Formula, Case, Theory, Remark, Result
reaction Ir(acac)3(g) + 3/2 SiH4(g) → Ir(s) + 3/2 SiH3OC(CH3)(CHC(CH3)(O))(g) + 3/2 Hacac(g), "Hacac: acetylacetone (enol), acac: acetylacetonate", ωB97M-V with measured sublimation enthalpies, this method missed its lab check, reaction enthalpy at 298 K -1.50 eV
hydroxylated α-Al₂O₃(0001) with 15.3 × 10¹⁴ bridging OH cm⁻² and 2.9 × 10¹⁴ adsorbed HF cm⁻², 1.37 nm^2 surface supercell, r²SCAN+rVV10, "a rebuilt layer, which a real surface needn't reach", shift of the vacuum level from the unmodified surface (against the potential deep in the slab) 0.90 eV
"a single Cu adatom on Si(100)-(2×1), with one NH2 and one H on each dimer, and every NH2 on the same side of the row", unreacted with the surface, HSE06+D3(BJ)//r²SCAN+rVV10, the same calculation in r2SCAN+rVV10 missed its lab check; an atom lies within the surface, binding energy against the free atom (positive if bound) 1.79 eV
amorphous Ga2O3, "O atom (bonded to 3 Ga; 2.98 Å from the defect) at an O vacancy (charge +2; the missing O was bonded to 2 Ga; nearest metals Ga at 2.4 Å, Ga at 2.7 Å, Ga at 3.0 Å, Ga at 3.3 Å and Ga at 3.5 Å)", HSE06 on r²SCAN geometries, such values missed their lab check; a learned potential made the glass, quadrupole coupling C_Q of ¹⁷O 6.35 MHz
N(CH3)2 adsorbed on Co/Si-terminated CoSi(100), -, r²SCAN+rVV10//rev-vdW-DF2, the same calculation in rev-vdW-DF2 missed its lab check; the slab's lower magnetic state isn't used, "formation energy (against CH4(g), NH3(g) and H2(g)) 0.90 eV"
amorphous In-Ga-Zn oxide (In:Ga:Zn = 2:1:3), "O atom (neighbours Zn at 1.85 Å (which has 3 O), Zn at 1.99 Å (4 O), In at 2.25 Å (6 O); 3.67 Å from the defect) at interstitial H (charge -1; as H on metal; nearest metals In at 1.8 Å, In at 2.5 Å, In at 2.9 Å, In at 3.2 Å and Zn at 3.3 Å)", LAK ΔSCF on r²SCAN geometries, "not checked against measurements; a learned potential made the glass; usually not the lowest form at this charge; without the cell's charged background, about 0.2 eV higher per unit of positive charge", core-level O 1s binding-energy shift (relative to its element's mean in the defect-free film) -0.34 eV
SiHOH* dissociation into OH* and SiH* on Ru(0001), -, RPBE//rev-vdW-DF2, not checked against measurements; a bond is so stretched that an adsorbate may be little more than its pieces, reaction energy (each species adsorbed separately) 1.09 eV
Al segregated at the Σ9 (221)[11̄0] symmetric tilt grain boundary in bcc Mo, one segregated atom for every 0.89 nm² of boundary, RPBE, only its sign in r2SCAN was checked against measurements, Rice-Wang change in the work of separation per solute atom (negative if embrittling) (solute at its most stable site on either fracture surface) -0.43 eV
an interstitial H2 molecule in amorphous In-Ga-Zn oxide (In:Ga:Zn = 5:1:6), -, hybrid DFT (HSE06), a learned potential made the glass; not checked against measurements, "standard deviation over sites beside voids of the lowest single-hop barrier (charge 0, from H2 to one H on metal and a hydroxyl) 0.24 eV; standard deviation over sites beside voids of the lowest single-hop barrier (charge 0, H2 moves to another place) 0.34 eV"
non-crystalline In–Ga–Zn oxide with [In]:[Ga]:[Zn] = 1:3:6, "O atom (neighbours Ga at 1.84 Å (which has 3 O), Ga at 1.84 Å (4 O), Zn at 1.97 Å (4 O); 3.09 Å from the defect) at an O vacancy (charge +1; the missing O was bonded to 2 Ga and 2 Zn; nearest metals Ga at 1.8 Å, Zn at 1.9 Å, Ga at 2.4 Å, Zn at 2.4 Å and Ga at 3.5 Å)", DFT (r2SCAN), not checked against measurements; a learned potential made the glass; this form is never the stable one in HSE06, isotropic ¹⁷O hyperfine coupling -35.3 MHz; principal ¹⁷O hyperfine value (smallest in size) -21.1 MHz; principal ¹⁷O hyperfine value (middle in size) -21.3 MHz; principal ¹⁷O hyperfine value (largest in size) -63.5 MHz
gaseous SiClBr2, name: dibromochlorosilyl radical, r²SCAN-D4//ωB97X-D3(BJ), -, adiabatic ionization energy 7.79 eV
GeCl(NH₂)₂⁻ formation through loss of neutral NH₂ in DEA to gaseous GeCl(NH₂)₃, -, CCSD(T)//ωB97X-D3(BJ), not checked against measurements, thermochemical threshold energy at 0 K 1.31 eV